DFT results

At the hybrid DFT (HSE06) level, PbTiGeO5 (C2/c, #15) shows an avg. NN distance at the Pb site (7 neighbors) of 2.583 Å.
According to DFT (r2SCAN), PdIn (Pm-3m) (+2.4% biaxial strain in the (110) plane) has a R at 589 nm of 48.30 %, a refractive index at a wavelength of 589 nm of 1.825, a 589 nm extinction coefficient of 2.478 and a 193 nm extinction coefficient of 2.176.